Calculated properties

* TaMn₄Ga in F4̄3m, neutral V_Ga, supercell size: 24 atoms: LDA density of states within about 0.4 eV of the Fermi level 1.408 states/eV per atom, spin polarisation near the Fermi level 2.70 %, net spin moment of the cell 0.885 μB, largest spin moment on one atom 0.283 μB
* HfNi2Si2 in I4/mmm, Bi substituting for Hf, 1 in 5: LDA density of states within about 0.4 eV of the Fermi level 0.501 states/eV per atom
* HfZr₂TiN₄ in P3m1, Ta_Zr (site 2 of 2), site fraction 1/8: HSE06 density of states within about 0.4 eV of the Fermi level 0.226 states/eV per atom
* V₂PdCu in P4/mmm, neutral Pd_V, supercell size: 32 atoms: r²SCAN density of states within about 0.4 eV of the Fermi level 0.936 states/eV per atom
* Ti4AlSiN2 in P-6m2, neutral N vacancy, 32-atom cell: GGA-PBEsol density of states within about 0.4 eV of the Fermi level 0.516 states/eV per atom
* CoGa₂ in P2₁/m: optB88-vdW density of states within about 0.4 eV of the Fermi level 0.423 states/eV per atom
* Au₄InSn₂ in Pbam, Pt_Au (next to 2 Au, 2 In and 3 Sn), site fraction 1/16: MS1 (remark: doubtful) density of states within about 0.4 eV of the Fermi level 0.307 states/eV per atom
* TiNiCuAl in Imm2: HSE06 density of states within about 0.4 eV of the Fermi level 0.356 states/eV per atom
* La₂YSn in P4/mmm, neutral Y_Sn, supercell size: 32 atoms: r²SCAN+D3(BJ)-ATM density of states within about 0.4 eV of the Fermi level 1.146 states/eV per atom
* Sr₃InO in Pm3̄m: r²SCAN density of states within about 0.4 eV of the Fermi level 0.636 states/eV per atom, shear modulus (Hill average) 20.28 GPa, Young's modulus (Hill average) 52.55 GPa, elastic constant C11 54.27 GPa, elastic constant C12 37.22 GPa, elastic constant C44 35.73 GPa
* Ti4AuAsN2 in P-6m2, Sn substituting for As, 1 in 4: optB88-vdW density of states within about 0.4 eV of the Fermi level 0.606 states/eV per atom
* Ba₄IrCuZn₂ in P6̄m2, neutral V_Cu, supercell size: 32 atoms: r²SCAN density of states within about 0.4 eV of the Fermi level 0.789 states/eV per atom
* Pd₅Al₃ in Pbam, Cd_Pd (next to 6 Al and 7 Pd), with 10% cadmium: HISS density of states within about 0.4 eV of the Fermi level 0.263 states/eV per atom
* Ti₂TaAlC₂ in P3̄m1, N_C (next to 3 Ta and 3 Ti), site fraction 1/16: r²SCAN density of states within about 0.4 eV of the Fermi level 0.324 states/eV per atom
* Sr₃Mg₂Au₄Ga₂ in P3̄m1: HSE06 density of states within about 0.4 eV of the Fermi level 0.430 states/eV per atom
* W₂IrRh in I4/mmm: r²SCAN density of states within about 0.4 eV of the Fermi level 0.455 states/eV per atom
* trinickel carbide in R3̄c, Cl_C, site fraction 1/8: HISS (remark: doubtful: the average over energy may be far from the value at the Fermi level itself, and can even change the other way) density of states within about 0.4 eV of the Fermi level 0.310 states/eV per atom
* Ag₅ZnIn in P4/mmm, neutral Inᵢ, supercell size: 28 atoms: HSE06 density of states within about 0.4 eV of the Fermi level 0.254 states/eV per atom
* Pd2AsTe in P21/c: vdW-DF-cx density of states within about 0.4 eV of the Fermi level 0.482 states/eV per atom
* Au₄InP₁₀ in R3m: GGA-PBEsol density of states within about 0.4 eV of the Fermi level 0.270 states/eV per atom
* Y₆SbP₂S₃ in P1̄, Cl_S (site 2 of 2), site fraction 1/9: HSE06 density of states within about 0.4 eV of the Fermi level 0.280 states/eV per atom
* ZrRhAu in I4mm, Cu substituting for Rh, 1 in 9: vdW-DF3-opt1 density of states within about 0.4 eV of the Fermi level 0.526 states/eV per atom
* RuRh4Pt7 in P-3m1, Pd substituting for Rh (site 1 of 2), 25% Pd: optB86b-vdW density of states within about 0.4 eV of the Fermi level 1.532 states/eV per atom
* BaCaZnIn in F-43m, Hf substituting for Ca, 1 in 8: r²SCAN+D3(BJ) (remark: doubtful) density of states within about 0.4 eV of the Fermi level 0.632 states/eV per atom